Within MACE-MPA-0 (machine-learned potential), MgSc2O (R3m) is found to have a C44 of 19.43 GPa, a Voigt-Reuss-Hill Poisson ratio ν_VRH of 0.314, a speed of sound (longitudinal, polycrystalline) of 6.366 km/s, a transverse sound velocity v_t of the polycrystalline aggregate of 3.313 km/s and an elastic Debye temperature θ_D of 427.1 K.